Simulation summary

PtPd₃Ni₂Si₃ (Amm2, no. 38), +3% uniaxial strain along [100], other dimensions held / DFT (LDA) / electronic DOS in a window of about ±0.2 eV centered on the Fermi energy: 0.228 states/eV per atom / strain energy: 9.121 meV atom⁻¹ / uniaxial normal stress (compression negative): 7.276 GPa
Hf3TiN4 (Pm-3m), -1% biaxial strain in the (111) plane / DFT-PBEsol / electronic DOS in a window of about ±0.2 eV centered on the Fermi energy: 0.357 states/eV per atom / strain energy: 3.423 meV atom⁻¹ / direction-averaged in-plane stress σip (positive for tension): -5.060 GPa
LaFe₂P₂ (I4/mmm, no. 139) / revPBE / electronic DOS in a window of about ±0.2 eV centered on the Fermi energy: 0.733 states/eV per atom
Al₂Rh (P4/mmm, no. 123) / DFT-PBEsol / electronic DOS in a window of about ±0.2 eV centered on the Fermi energy: 0.415 states/eV per atom / mean magnitude of the group velocity on the Fermi surface: 7.304 10⁵ m/s
C15b Laves phase MgCu₄Sn, at 8 GPa / DFT-PBE (remark: doubtful) / electronic DOS in a window of about ±0.2 eV centered on the Fermi energy: 0.143 states/eV per atom
SrAg₂ (Imma, no. 74), +3% biaxial strain in the (001) plane, other dimensions held / DFT-PBE / electronic DOS in a window of about ±0.2 eV centered on the Fermi energy: 0.389 states/eV per atom / direction-averaged in-plane stress σip (positive for tension): 2.173 GPa
AgCu4Al5 (C2/m), +1.2% uniaxial strain along [010] / DFT-r2SCAN / electronic DOS in a window of about ±0.2 eV centered on the Fermi energy: 0.198 states/eV per atom / strain energy: 0.957 meV atom⁻¹ / uniaxial normal stress (compression negative): 1.969 GPa
IrNi3GeSi3 (Pm) / DFT-PBE / electronic DOS in a window of about ±0.2 eV centered on the Fermi energy: 0.274 states/eV per atom
IrNi₂Cu₂ (I4/mmm, no. 139) / vdW-DF-C09 / electronic DOS in a window of about ±0.2 eV centered on the Fermi energy: 1.419 states/eV per atom / spin polarization near the Fermi level: -48.08 % / maximum local spin moment: 0.507 Bohr magnetons
LaNiGa₂ (Cmmm, no. 65), +0.75% biaxial strain in the (001) plane / DFT-PBE / electronic DOS in a window of about ±0.2 eV centered on the Fermi energy: 0.678 states/eV per atom
SrCu₂Ga (R-3m, no. 166), +1% uniaxial strain along [0001], other dimensions held / DFT-PBE / electronic DOS in a window of about ±0.2 eV centered on the Fermi energy: 0.478 states/eV per atom / mean magnitude of the group velocity on the Fermi surface: 6.345 10⁵ m/s
ordered Mo₃Al₀.₅In₀.₅ (Pm-3, no. 200), on the lattice of Nb6AlIn / DFT-PBE / electronic DOS in a window of about ±0.2 eV centered on the Fermi energy: 0.647 states/eV per atom
VMoC₂ (P4/mmm, no. 123), +1.5% biaxial strain in the (110) plane / DFT-PBEsol / electronic DOS in a window of about ±0.2 eV centered on the Fermi energy: 0.591 states/eV per atom / mean magnitude of the group velocity on the Fermi surface: 5.122 10⁵ m/s
LaNbS4 (Cm), at 2 GPa / PBE+D3(BJ) / electronic DOS in a window of about ±0.2 eV centered on the Fermi energy: 0.542 states/eV per atom
VPtS₄ (C2/m, no. 12) / PBE+D3(BJ) / electronic DOS in a window of about ±0.2 eV centered on the Fermi energy: 0.354 states/eV per atom / spin polarization near the Fermi level: 74.54 % / maximum local spin moment: 1.126 Bohr magnetons
L10 NiPt (P4/mmm) / DFT-PBE / electronic DOS in a window of about ±0.2 eV centered on the Fermi energy: 1.581 states/eV per atom / mean magnitude of the group velocity on the Fermi surface: 3.410 10⁵ m/s
ordered Zr₀.₂₅Ti₀.₇₅Si (Pm, no. 6) / DFT-r2SCAN / electronic DOS in a window of about ±0.2 eV centered on the Fermi energy: 0.266 states/eV per atom
TaWMoN₃ (R3, no. 146), +0.75% biaxial strain in the (0001) plane / DFT-PBE / electronic DOS in a window of about ±0.2 eV centered on the Fermi energy: 0.510 states/eV per atom / strain energy: 2.463 meV atom⁻¹ / direction-averaged in-plane stress σip (positive for tension): 4.864 GPa
Re6SnGeC2 (P4/mmm) / DFT-PBE / electronic DOS in a window of about ±0.2 eV centered on the Fermi energy: 0.964 states/eV per atom
Pd₂NiSi₆ (I4/mmm, no. 139) / DFT-PBE / electronic DOS in a window of about ±0.2 eV centered on the Fermi energy: 0.330 states/eV per atom
HfTiNbN₃ (I4mm, no. 107), -1.5% biaxial strain in the (110) plane / DFT-PBEsol / electronic DOS in a window of about ±0.2 eV centered on the Fermi energy: 0.380 states/eV per atom / strain energy: 10.70 meV atom⁻¹ / direction-averaged in-plane stress σip (positive for tension): -11.23 GPa
CuFeOTe (P3m1, no. 156) / DFT-PBE (remark: not the ground state) / electronic DOS in a window of about ±0.2 eV centered on the Fermi energy: 0.771 states/eV per atom / mean magnitude of the group velocity on the Fermi surface: 2.671 10⁵ m/s / spin polarization near the Fermi level: -61.99 % / maximum local spin moment: 3.179 Bohr magnetons
Fe5Co3Pt2 (P4/mmm), -3% biaxial strain in the (001) plane, other dimensions held / DFT (LDA) / electronic DOS in a window of about ±0.2 eV centered on the Fermi energy: 1.038 states/eV per atom / spin polarization near the Fermi level: -35.54 % / maximum local spin moment: 2.593 Bohr magnetons
Ti₃CrN (Pm-3m, no. 221), at 1.5 GPa / RPBE / electronic DOS in a window of about ±0.2 eV centered on the Fermi energy: 1.004 states/eV per atom / spin polarization near the Fermi level: 11.79 % / maximum local spin moment: 2.058 Bohr magnetons
MnMoCN (P-6m2), +2.25% shear strain between [0001] and [1-100] / DFT-PBEsol / electronic DOS in a window of about ±0.2 eV centered on the Fermi energy: 0.735 states/eV per atom / spin polarization near the Fermi level: 34.04 % / maximum local spin moment: 1.749 Bohr magnetons / strain energy: 2.773 meV atom⁻¹ / shear stress component: 4.321 GPa
chromium monosilicide (P6₃/mmc, no. 194) / DFT-PBE / electronic DOS in a window of about ±0.2 eV centered on the Fermi energy: 0.520 states/eV per atom / mean magnitude of the group velocity on the Fermi surface: 2.216 10⁵ m/s / spin polarization near the Fermi level: 48.74 % / maximum local spin moment: 1.847 Bohr magnetons / energy difference ΔE with respect to the P213 phase: 739.5 meV atom⁻¹
ordered W₀.₅Mo₀.₅OS (P-6m2, no. 187), at 2 GPa / PBE+D3(BJ) / electronic DOS in a window of about ±0.2 eV centered on the Fermi energy: 0.113 states/eV per atom
CuIn (P4/mmm) / DFT-PBE / electronic DOS in a window of about ±0.2 eV centered on the Fermi energy: 0.365 states/eV per atom / mean magnitude of the group velocity on the Fermi surface: 11.16 10⁵ m/s
Ti2SiN (R-3m), +2.25% biaxial strain in the (11-20) plane, other dimensions held / TPSS / electronic DOS in a window of about ±0.2 eV centered on the Fermi energy: 0.681 states/eV per atom / mean magnitude of the group velocity on the Fermi surface: 3.905 10⁵ m/s
Co₃Ag₃Ga₂ (Pmmm, no. 47) / RPBE / electronic DOS in a window of about ±0.2 eV centered on the Fermi energy: 0.761 states/eV per atom / spin polarization near the Fermi level: -46.69 % / maximum local spin moment: 1.652 Bohr magnetons
BaAl₄ (I4/mmm, no. 139), +0.75% uniaxial strain along [001] / BLYP / electronic DOS in a window of about ±0.2 eV centered on the Fermi energy: 0.281 states/eV per atom / strain energy: 0.382 meV atom⁻¹ / uniaxial normal stress (compression negative): 0.617 GPa
molybdenum diphosphide (Cmc2₁, no. 36), +4.5% shear strain between [100] and [010] / rSCAN / electronic DOS in a window of about ±0.2 eV centered on the Fermi energy: 0.161 states/eV per atom / strain energy: 11.83 meV atom⁻¹ / shear stress component: 5.720 GPa